Simulation summary

| formula | case | method | remark | result |
|---|---|---|---|---|
| α-cristobalite SiO2(101) with 4.9 single silanols per nm² | band of the O-H stretch of OH bonded to Al (2 modes per cell) at the reacting site before the step Al-O-H* + Hf(NMe2)4 → Al-O-Hf(NMe2)3* + HNMe2 (earlier: AlMe3 monomer binds at O-H and loses Me as CH4, then H2O replaces the grafted group's Me with OH, releasing CH4 (twice)), 1.6 nm² cell | DFT-PBEsol | not checked against measurements | absolute IR intensity A per cell (E-field perpendicular to the surface) 54 km/mol |
| bare Ir(111) | band of the symmetric C-H stretch of CH2 bonded to C and Ir (one mode per cell) at the reacting site after the step ZnEt* → Zn* + Et* (earlier: ZnEt2 dissociates at its bond to Et), 1.0 nm² cell | rev-vdW-DF2 | not checked against measurements; the product may have lower forms | absolute IR intensity A per cell (E-field perpendicular to the surface) 1.3 km/mol |
| hydroxylated (-111) face of monoclinic-phase HfO2 with singly coordinated OH at 2.3 nm⁻² and bridging OH at 2.3 nm⁻² | band of the bend of OH bonded to two Hf (the 3rd highest in wavenumber of 3 such; one mode per cell) at the reacting site before the step O-H* + HfCp2Cl2 → O-Hf(C5H5)2Cl* + HCl, 1.3 nm² cell | rev-vdW-DF2 | not checked against measurements; other bonds also changed, which the equation doesn't show; less sure, as it couples to atoms that were held | absolute IR intensity A per cell (E-field perpendicular to the surface) 36 km/mol |
| adsorbate-free Ru(0001) | band of the rock of CH3 bonded to three Ru (the higher in wavenumber of 2 such; one mode per cell) at the reacting site after the step InMe3 → InMe2* + Me*, 1.0 nm² cell | DFT-PBEsol | not checked against measurements; the product may have lower forms | absolute IR intensity A per cell (E-field perpendicular to the surface) 0.1 km/mol |
| hydroxylated (111) surface of bixbyite Y2O3 with a bridging OH density of 3.1 nm⁻² | band of the O-H stretch of OH bonded to three Y (one mode per cell) at the reacting site before the step O-H* + SiMe3(NMe2) → O-SiMe3* + HNMe2, 1.9 nm² cell | rev-vdW-DF2 | not checked against measurements | absolute IR intensity A per cell (E-field perpendicular to the surface) 6.1 km/mol |
| amorphous InGaZnO4 with 6.9 OH per nm² | band of the W-F stretch of F bonded to W (one mode per cell) at the reacting site after the step O-WF5* + H2O → O-WF4(OH)* + HF (earlier: WF6 binds at O-H and loses F as HF), 1.2 nm² cell | r2SCAN+rVV10 | not checked against measurements; one small patch, and a learned potential made the glass; the product may have lower forms | absolute IR intensity A per cell (E-field perpendicular to the surface) 39 km/mol |
| Si0.5Ge0.5(001)-(2×1) with all other surface sites capped by H | band of the rock of GeH3 bonded to Si (mixed with the motion of the slab's own bonds; 4 modes per cell) at the reacting site after the step Ge2H6(g) → GeH3* + GeH3* (at the two atoms of one dimer (bare Si and bare Si)), 2.5 nm² cell | r2SCAN+rVV10 | not checked against measurements; the product may have lower forms | absolute IR intensity A per cell (E-field perpendicular to the surface) 0.8 km/mol |
| Si(100)-(2×1), with one NH2 and one H on each dimer, and every NH2 on the same side of the row | band of the symmetric C-H stretch of CH3 bonded to Si (3 modes per cell) at the reacting site after the step N-H* + SiMe3(NMe2) → N-SiMe3* + HNMe2, 1.2 nm² cell | rev-vdW-DF2 | not checked against measurements; the product may have lower forms | absolute IR intensity A per cell (E-field perpendicular to the surface) 2.8 km/mol |
| β-Si3N4(0001) with 6.0 NH2/nm² and 6.0 NH/nm² | band of the N-H stretch of NH bonded to Hf and Si (one mode per cell) at the reacting site after the step N-H* + N-Hf(NH2)3* → (N)2Hf(NH2)2* + NH3 (earlier: HfCl4 binds at N-H and loses Cl as HCl, then NH3 replaces the grafted group's Cl with NH2, releasing HCl (three times)), 1.5 nm² cell | DFT-PBEsol | not checked against measurements; the product may have lower forms; rough, from few k-points | in-plane infrared intensity I_x + I_y per cell 0.1 km/mol |
| OH/H-terminated Ge(100)-(2×1) (one of each per dimer, all OH on the same side of the dimer row) | band of the O-H stretch of OH bonded to Ge (3 modes per cell) at the reacting site before the step O-H* + Hf(NEtMe)4 → O-Hf(NEtMe)3* + HNEtMe, 1.3 nm² cell | r2SCAN+rVV10 | not checked against measurements | absolute IR intensity A per cell (E-field perpendicular to the surface) 51 km/mol |
| NH2/H-terminated AlN(10-10) (one NH2 on each surface Al, one H on each surface N) | band of the N-C stretch of CH3 bonded to N (mixed with the C-C stretch of CH3 bonded to C; the 3rd highest in wavenumber of 3 such; 2 modes per cell) at the reacting site after the step N-H* + Hf(NEtMe)4 → N-Hf(NEtMe)3* + HNEtMe, 0.9 nm² cell | rev-vdW-DF2 | not checked against measurements; the product may have lower forms | absolute IR intensity A per cell (E-field perpendicular to the surface) 5.0 km/mol |
| adsorbate-free Mo(110) | band of the antisymmetric C-H stretch of CH3 bonded to Mo and Si (2 modes per cell) at the reacting site after the step SiHMe3 → SiMe3* + H*, 1.1 nm² cell | r2SCAN+rVV10 | not checked against measurements; the product may have lower forms | absolute IR intensity A per cell (E-field perpendicular to the surface) 0.0 km/mol |